| Compound | Space group | Case | Method | Remark | Result |
|---|---|---|---|---|---|
| γ-InSe in space group R3m with As on 3.12% of its Se sites, N(As) = 5.3×10²⁰ cm⁻³ | - | bulk layered crystal, periodic array of neutral dopants, site beside 3 In (in its layer's lower half, along z), at the undoped r2SCAN+rVV10 lattice, site symmetry 3m, no spin-orbit coupling | r2SCAN on r2SCAN+rVV10 geometries | the same calculation in HSE06 missed its lab check; another form is close in energy, and other methods may prefer it | upward shift of the absorption onset energy 0.495 eV; optical (conductivity) effective mass of holes 0.559 m₀; unscreened plasma frequency 1.14 eV |
| stibnite Sb2S3 | Pnma | Au_Sb center, on the 4c site with 6 S neighbours at a mean 2.84 Å | r2SCAN+rVV10 with HSE06 band edges | a further charge may be stable | lowest stable net charge -2 e |
| elementary step *SiCl3CH3 → *SiCl2CH3 + *Cl on tetragonal-phase MoSi2(110) with mixed Mo/Si termination | - | - | r2SCAN+rVV10//rev-vdW-DF2 | not checked against measurements | reaction energy with each species adsorbed separately -0.31 eV |
| wurtzite CdS (P63mc) with In on 2.78% of the Cd sites (5.5×10²⁰ cm⁻³) | - | periodic array of neutral dopants, at the undoped r2SCAN+rVV10 lattice, no spin-orbit coupling | HSE06 on r2SCAN geometries | this method missed its lab check | ΔE_BM (pristine host, rigid-band model, equal electron density) 1.106 eV; optical effective mass of the undoped host in the rigid-band approximation at the same electron concentration 0.358 m₀; unscreened plasma frequency ħω_p (rigid-band model of the undoped host, same electron density) 1.46 eV |
| InMe3 adsorbed on GaAs(100)-(2×2), ending in As-S pairs | - | coverage 0.78 per nm², intact | r2SCAN+rVV10 | at best metastable, as a reacted form is lower in r2SCAN+rVV10 | deformation energy of the surface 0.02 eV; adsorbate distortion energy 0.06 eV; interaction energy of the deformed adsorbate and surface -0.98 eV; E_c^nl contribution to E_ads -0.40 eV |
| 2H-AlN | - | Zr_Al-N_i associate, charge -1, spin 1/2, about C1 symmetry, nucleus: Al with 5 N at 1.93 to 2.01 Å, 3.76 Å from the atom with the most spin | DD-PBE0 on HSE06 geometries | this charge is never the stable one; the isotropic part lacks core polarization | ²⁷Al Fermi contact coupling A_iso 8.47 MHz; axial part b of the aluminum-27 hyperfine interaction (A∥ = A_iso + 2b) 4.71 MHz |
| a-InGaZnO (In:Ga:Zn = 1:4:1) | - | Zn atom (with a share of the trapped electrons; neighbours O at 1.98 and 2.07 Å; nearest metal Ga at 2.47 Å; 1.25 Å from the defect) at an O vacancy (charge 0; the missing O was bonded to 2 Ga and 1 Zn; nearest metals Zn at 1.3 Å, Ga at 1.5 Å, Ga at 2.9 Å, Ga at 3.2 Å and Ga at 3.3 Å) | r²SCAN | not checked against measurements; a learned potential made the glass; with the core hole its sign may differ | ΔE_B(Zn 1s, initial state) with respect to the pristine-film Zn average 0.96 eV; Zn 1s binding energy shift without final-state effects, relative to the same atom in the absence of the defect 0.72 eV |
| F⁻-induced Si–N bond scission in Si(NH2)2(OH)-NHSiH3 (a cluster representing silicon nitride) in water | - | 4 further explicit waters, etchant at 1 mol/L, associative path | LC-ωPBE-D3(BJ)/SMD//B3LYP-D4 | this method missed its lab check; ωB97M-V's Si-N barriers are far below those from measured etch rates | maximum Gibbs energy rise from the reactants or any minimum to a later transition state at 25 °C 64.2 kJ mol⁻¹; log₁₀(k_TST/s⁻¹) per bond (25 °C, [etchant] = 1 M) 1.5 |
| (110) ZnF2 | - | reaction Zn(PMe3)2* + 2 F* → Zn vacancy + ZnF2(PMe3)2(g) at a top Zn atom (originally bonded to 5 F), 1.65 nm² cell | HSE06-D3(BJ)//r2SCAN+rVV10 | not checked against measurements; a state may be metastable | etch product desorption energy 3.56 eV |
| RhAl | Pm-3m | S_i diffusion, under 1 bar of S2, as if the solution stayed dilute and no compound formed | r2SCAN+rVV10 + harmonic transition-state theory on rescaled r2SCAN geometries and vibrations | not checked against measurements; the small cell strains the interstitial, raising its energy; the small cell strains the saddle, raising its energy | base-10 logarithm of the permeability in atoms per meter per second at 100 °C -59.5; base-10 logarithm of the permeability in atoms per meter per second at 400 °C -25.2; base-10 logarithm of the permeability in atoms per meter per second at 800 °C -9.2 |
| breaking of the Sn-O bond in a cluster model of SnO2, Sn(OH)3-OSn(OH)3, on reaction with HF2⁻ in the aqueous phase | - | 6 further explicit waters, etchant at 1 mol/L, a path on which the metal first binds the new group | ωB97M-V/SMD//B3LYP-D4 | this method missed its lab check; the change with temperature is unreliable; the metal has fewer neighbors than in many solids, so may react far more easily than its film; the metal may hold too few waters; ωB97M-V's barriers on metals are below measured ones; forms with a further bridge, which can be much lower, were left out | maximum Gibbs energy rise from the reactants or any minimum to a later transition state at 80 °C 61.1 kJ mol⁻¹; log₁₀(k_TST/s⁻¹) per bond (80 °C, [etchant] = 1 M) 3.8 |
| amorphous HfO2 surface at a coverage of 6.7 OH per nm² | - | C atom (in C12H29N3Ta; bonded to N and 3 C) of the adsorbed product of the step O-H* + Ta(NtBu)(NEt2)3 → O-Ta(NtBu)(NEt2)2* + HNEt2, coverage 0.84 per nm² | r2SCAN ΔSCF on r2SCAN+rVV10 geometries | not checked against measurements; one small patch, and a learned potential made the glass; the product may have lower forms | core-level C 1s binding-energy shift (relative to C bonded to N and 3 C in gaseous Ta(NtBu)(NEt2)3) -0.75 eV; initial-state part of the C 1s shift (relative to C bonded to N and 3 C in gaseous Ta(NtBu)(NEt2)3) 0.10 eV; final-state (screening) part of the C 1s shift (relative to C bonded to N and 3 C in gaseous Ta(NtBu)(NEt2)3) -0.85 eV |
| alpha-Al2O3 | - | C_O-F_O associate, charge -3, C1 symmetry, local vibrational mode: the 2nd highest of 2 | RPBE at r2SCAN's lattice | its lab check passed, but had no case like this; may lie within the host's longitudinal optical band | harmonic vibrational frequency (80-site supercell, single k-point) 902 1/cm |
| InGaZnO4 (amorphous, quench rate = 3 K/ps) | - | Ga atom (bonded to 5 O; 3.66 Å from the defect) at an O vacancy holding one H (charge -1; as H on metal; the missing O was bonded to 2 Ga and 2 Zn; nearest metals Ga at 1.6 Å, Zn at 1.7 Å, Zn at 2.0 Å, Ga at 2.5 Å and Zn at 3.4 Å) | r²SCAN | not checked against measurements; a learned potential made the glass; it may ionize in a larger cell; metals trap two of the electrons, and in HSE06 such forms are almost never as stable as charge +1; without the cell's charged background, about 0.2 eV higher per unit of positive charge; with the core hole its sign may differ | ΔE_B(Ga 1s, initial state) with respect to the pristine-film Ga average -0.09 eV; Ga 1s binding energy shift without final-state effects, relative to the same atom in the absence of the defect -0.06 eV |
| bare NiAl(110) | - | surface Al atom (bonded to 6 Ni and 2 Al, and to Cl of the adsorbate; 0.1 Å above the adsorbate-free surface's top heavy atom) beside intact adsorbed WOCl4, coverage 1.08 per nm² | RPBE ΔSCF on r2SCAN+rVV10 geometries | its lab check passed, but had no case like this; partly dissociated, with a bond stretched by over 18%; its calibration, in a metal, may not carry over | Al 2p3/2 binding energy (referenced to the Fermi level, calibrated to one measured line) 72.84 eV |
| bare Si0.5Ge0.5(100), with buckled dimers (p(2×2)) | - | Si atom (in Cl5Si2; bonded to 2 Cl and Si, and to Ge of the surface) of reacted Si2Cl6 (split into Cl5Si2 (on Ge) and Cl (on Si)), coverage 0.82 per nm² | PBEsol ΔSCF on r2SCAN+rVV10 geometries | not checked against measurements; one random arrangement of the alloy; other products may be lower | Si 2p3/2 core-level shift (CLS) from the line of Si with bonds to 3 Cl and to Si in gas-phase Si2Cl6 -2.51 eV |